DFT results

According to DFT-r2SCAN, Au2 K3 (Immm) has a visible light transmittance of a 10 nm film of 75 %.
At the DFT-r2SCAN level, Ag1 Se3 (I4/mmm) shows a visible light transmittance of a 10 nm film of 26 %.
At the r2SCAN+rVV10 level, K2 Rb1 Te3 (Cmcm) shows a visible light transmittance of a 10 nm film of 81 %.
At the DFT-r2SCAN level, ScIn2F6 (P-1) shows a visible light transmittance of a 10 nm film of 88 %.
According to r2SCAN+rVV10, Sc1 Te5 (Cmcm) has a visible light transmittance of a 10 nm film of 46 %.
According to r2SCAN+rVV10, NaBi (P4/mmm) has a visible light transmittance of a 10 nm film of 53 %.
At the DFT-r2SCAN level, SrAuGa (P-6m2) shows a visible light transmittance of a 10 nm film of 49 %.
According to DFT-r2SCAN, Au2 Ca1 (Imma) has a visible light transmittance of a 10 nm film of 31 %.
According to r2SCAN+rVV10, ThPo2Cl2 (C2/m) has a visible light transmittance of a 10 nm film of 62 %.
At the DFT-r2SCAN level, YSbS (P4/nmm) shows a visible light transmittance of a 10 nm film of 43 %.
According to DFT-r2SCAN, Au2 Ca1 Ga1 Zn2 (P$\bar{3}$m1) has a visible light transmittance of a 10 nm film of 19 %.
At the DFT-r2SCAN level, Ca1 Cu2 Sb2 (I4/mmm) shows a visible light transmittance of a 10 nm film of 30 %.
According to r2SCAN+rVV10, Ag1 Br6 O2 Os2 (Cm) has a visible light transmittance of a 10 nm film of 59 %.